Calculated properties

[ωB97M-V//ωB97X-D3(BJ)] gaseous Co(SiH3)(CO)2 (remark: a ground state's spin is unsure): ground-state spin multiplicity = 3